Simulation summary

crystal & space group & system & functional & remark & ²⁵Mg nuclear quadrupole coupling constant [MHz] & spin density integrated over the atom's Voronoi cell [electrons] \\
\hline
magnesium oxide & Fm-3m, No. 225 & Ga$_\text{Mg}$ defect, charge 0, spin 1/2, about Oh symmetry, nucleus: Mg with 6 O at 2.10 Å, 5.95 Å from the atom with the most spin, mean of 12 alike & HSE06 & this charge is never the stable one & -0.16 & 0.001 \\